compound & symmetry & system & functional & remark & result \\
\hline
Cu2TlInTe4 & C2, monoclinic & - & LDA & - & calculated electronic band gap 0.00 eV \\
Ta4Ru5Zn(110) surface & P4/mmm, tetragonal & 6.7 Å film & PBEsol & doubtful & density of states within about 0.2 eV of the Fermi energy 0.733 states/eV per atom \\
La2PtPd5 & Pbam, orthorhombic & neutral antisite La on the Pd sublattice (site 1 of 3), 32-atom cell & PBEsol & - & density of states within about 0.4 eV of the Fermi energy 0.267 states/eV per atom \\
Ir5Ge7 & I4mm, tetragonal & Ru substituting for Ir (5-fold site), 1 in 15 & HSE06 & - & density of states within about 0.4 eV of the Fermi energy 0.343 states/eV per atom \\
InNiO3 & Pnma, orthorhombic & - & r2SCAN & - & lattice parameter a 5.299 angstrom; b-axis length 7.468 angstrom; unit cell dimension c 5.081 angstrom; theoretical density 7.317 g cm⁻³; nearest-neighbor distance averaged over all atoms 1.977 angstrom; min. internuclear distance 1.925 angstrom \\
Ag4Cu(101) surface & P4/nmm, tetragonal & 11.3 Å film & AM05 & doubtful: it includes the strain energy of another functional's geometry & surface energy γ 1.26 J m-2 \\
A-site-ordered perovskite CaCu3Mn4O12 & - & Re substituting for Mn, 1 in 8 & r2SCAN & doubtful & lattice parameter a 7.263 angstrom; mean dopant-site bond length (CN = 6) 1.925 angstrom; ΔV_atom/V_atom 1.996 % \\
ZrNiCuZn & F-43m, cubic & neutral Ni vacancy, 32-atom cell & LDA & - & density of states within about 0.4 eV of the Fermi energy 0.696 states/eV per atom \\
double perovskite Cs2NaSbCl6 & Fm-3m & neutral Cl vacancy, 40-atom cell & LDA & - & M_tot per cell 1 Bohr magnetons; maximum local spin moment 0.674 Bohr magnetons \\
Mg5Ga4Al4 & I4/m & (100) surface, 7.7 Å film & LDA & doubtful: it includes the strain energy of another functional's geometry & surface energy γ 0.96 J m-2 \\
FeAlO4 & I41md, tetragonal & - & HSEsol & not the ground state & net spin moment 0.50 Bohr magnetons per atom \\
BaV2F6(11-20) surface & P-31m, trigonal & 5.5 Å film & HISS & not the ground state & ionisation energy 5.48 eV \\
Mn2GeBr6 & C2/m, monoclinic & - & vdW-DF-C09 & - & average volume per atom 26.9 Å3/atom \\
Ti5Sb & Cmmm, orthorhombic & - & PBEsol & without LO-TO splitting & highest Γ-point phonon frequency 281 cm^-1 \\
Ca2AsH & Cmcm, orthorhombic & Bi substituting for Ca (12-fold site), 1 in 16 & HSE06 & - & calculated widest band gap in the vicinity of the Fermi level 1.505 eV; calculated electronic gap between occupied and empty levels 0.000 eV \\
ditantalum silicide (Ta2Si) & Pnma, orthorhombic & Co substituting for Ta (10-fold site), 1 in 16 & r2SCAN+rVV10 & - & energy of substitution 1.10 eV \\
RhNi5Cu6(001) surface & P2/m, monoclinic & 12.3 Å film & r2SCAN & doubtful & WF 4.92 eV \\
CuAg3Ge4P4S4 & R3m & - & r2SCAN & - & calculated electronic band gap 0.00 eV \\
LuTlPo2 & R-3m & - & HSE06 & - & calculated electronic band gap 0.87 eV \\
NiAg2Al4(100) surface & I4mm, tetragonal & 5.7 Å film & PBEsol & doubtful: the cells may differ in a second way, such as a distortion that only some of them made, so their differences needn't come from the stated change & WF 4.31 eV \\
Mg3Y3PtSi2 & P-62m, hexagonal & - & r2SCAN & - & density of states within about 0.2 eV of the Fermi energy 0.337 states/eV per atom \\
PbB2Se4(100) surface & I422, tetragonal & 7.4 Å film & MACE-MPA-0 (machine-learned potential) & - & surface energy γ 0.19 J m-2 \\
NbNi2(110) surface & Cmcm, orthorhombic & 7.7 Å film & WC & doubtful: it includes the strain energy of another functional's geometry & surface energy γ 2.46 J m-2 \\
MgHfAl2 & P4/mmm, tetragonal & Ag substituting for Mg, 1 in 8 & AM05 & - & density of states within about 0.4 eV of the Fermi energy 0.328 states/eV per atom \\
Ca6TiO8 & Fm-3m, cubic & neutral O vacancy (6-fold site), 30-atom cell & PBEsol & - & calculated widest band gap in the vicinity of the Fermi level 2.660 eV; calculated electronic gap between occupied and empty levels 0.390 eV \\
LiIrBi2O6 & R3, rhombohedral & neutral O vacancy (next to 1 Ir), 30-atom cell, from the pure elements & r2SCAN+D3(BJ) & - & energy of formation 3.00 eV \\
MgAg5Ga6 & C2/m, monoclinic & - & HSE06 & - & calculated electronic band gap 0.00 eV \\
TiIr5(100) surface & Cmmm, orthorhombic & 7.6 Å film & HSE06 & - & WF 5.06 eV \\
Ti4RuAg(110) surface & P4/mmm, tetragonal & 6.4 Å film & mBEEF & - & WF 4.13 eV \\
CuIn2AsTe2 & I-4m2, tetragonal & - & PET-OMat-S (machine-learned potential) & - & average volume per atom 30.6 Å3/atom \\
Ba2AuP(11-20) surface & R3m, rhombohedral & 6.8 Å film & LDA & - & E_vac − E_CBM 2.63 eV \\
Ru2CoNiAl4 & Cmmm, orthorhombic & - & r2SCAN+rVV10 & doubtful: it includes the strain energy of another functional's geometry & energy of mixing ΔE_mix (reference states: RuCoAl2 and RuNiAl2, both in space group P4/mmm) -7.733 meV/atom \\